{"compound": "P-for-Si substitution at the (131) twin interface in TiSi2 with the C54 structure", "system": "one solute atom per 0.73 nm², with a the shortest axis and c the longest", "method": "DFT (r2SCAN)", "remark": "not checked against measurements", "segregation energy from a substitutional site in bulk TiSi2 (negative if bound) (most stable site) [eV]": -0.10}